DFT results

Formula & Space group & System & Method & Remark & ρ$_{ab}$ (phonon-limited, 300 K) [micro-ohm cm] & Phonon contribution to the c-axis resistivity at room temperature [micro-ohm cm] & λ$_{ep}$ & Average distance an electron travels between collisions at room temperature [nm] \\
\hline
Pd$_{2}$CoSi$_{6}$ & P-3m1 & - & r2SCAN & - & 17.14 & 28.41 & 0.354 & 10.83 \\
SrMgAl4 & P6/mmm & on the lattice of SrMgGa4 & r2SCAN & - & 11.51 & 32.19 & 0.567 & 8.310 \\
Ag$_{2}$PtHf & I4/mmm & on the lattice of HfPtPd2 & r2SCAN & - & 14.27 & 33.11 & 0.294 & 12.32 \\
Zn$_{3}$LaSi & I4mm & - & r2SCAN & - & 19.35 & 44.77 & 0.320 & 10.01 \\
W5MoSi2 & P-4m2 & on the lattice of V5MoSi2 & r2SCAN & - & 8.221 & 8.862 & 0.353 & 11.24 \\
Cu$_{6}$NiRh & P4/mmm & - & r2SCAN & - & 7.730 & 7.040 & 0.181 & 13.73 \\
Nb4ZnGeC2 & P-6m2 & on the lattice of Nb4AlGeC2 & PBEsol & - & 50.13 & 114.0 & 0.525 & 3.508 \\
La$_{2}$PSe & P4/mmm & - & r2SCAN & - & 19.43 & 19.39 & 0.250 & 10.50 \\
Al$_{2}$Ag$_{3}$TaTi$_{4}$ & P4mm & - & r2SCAN & - & 32.16 & 124.0 & 0.586 & 2.750 \\
Ru$_{5}$Mo$_{3}$ & P-6m2 & - & r2SCAN & - & 18.60 & 39.24 & 0.797 & 3.710 \\
Ga$_{2}$NiRhSr & I-4m2 & - & r2SCAN & - & 23.71 & 11.21 & 0.239 & 11.59 \\
NbHf$_{3}$CN$_{3}$ & P3m1 & - & r2SCAN & - & 86.42 & 36.94 & 0.498 & 4.466 \\
AlCu$_{3}$ & P6$_{3}$/mmc & - & r2SCAN & - & 5.041 & 3.357 & 0.270 & 19.90 \\
CuYAs & P-6m2 & - & PBEsol & - & 32.63 & 47.78 & 0.478 & 4.427 \\
Zn$_{6}$CuZr$_{2}$ & P6/mmm & on the lattice of Zr2AgZn6 & PBEsol & - & 64.96 & 22.09 & 0.637 & 3.733 \\
Ti$_{3}$Nb$_{3}$Ge$_{2}$Si & P-62m & - & r2SCAN & doubtful & 104.6 & 180.3 & 0.441 & 2.459 \\